| Crystal | Space group | Method | Result | experimental value |
|---|---|---|---|---|
| RbNbF6 | Fm-3m | HSE06 | calculated min. direct gap 7.78 eV | - |
| Mg(OH)2·H2O | P1 | r2SCAN+rVV10 | calculated min. direct gap 4.16 eV | - |
| KCO2F | Cm | HSE06 | calculated min. direct gap 7.09 eV; D_calc 2.09 g/cm^3; E_hull (compound itself excluded from the hull) 21 meV/atom | - |
| alpha-ZrNI | - | HSE06 | calculated min. direct gap 2.20 eV | - |
| KPt2Se3 | R-3m | HSE06 | calculated min. direct gap 1.62 eV | - |
| alpha-RuP4 | - | HSE06 | calculated min. direct gap 1.60 eV | band gap = 0.38 eV (r, CdP4 type, powder, 300 to 500 K, thermal gap, twice the resistivity activation energy, resistivity vs temperature) |
| Li3NbSe4 | P-43m | HSE06 | calculated min. direct gap 3.45 eV; D_calc 2.88 g/cm^3; E_hull (compound itself excluded from the hull) 28 meV/atom | - |
| Al3B2P4O16(PO4) | I-4 | HSE06 | calculated min. direct gap 8.11 eV | - |
| ScSb2S4I | P2_1/m | HSE06 | calculated min. direct gap 1.94 eV | - |
| Li2Cu2ThS4 | R-3m | HSE06 | calculated min. direct gap 1.57 eV | - |
| LaSbO3 | P21/c | HSE06 | calculated min. direct gap 4.22 eV | - |
| MgAl2Te4 | I-4 | HSEsol | calculated min. direct gap 2.87 eV; D_calc 4.40 g/cm^3; E_hull (compound itself excluded from the hull) -23 meV/atom | - |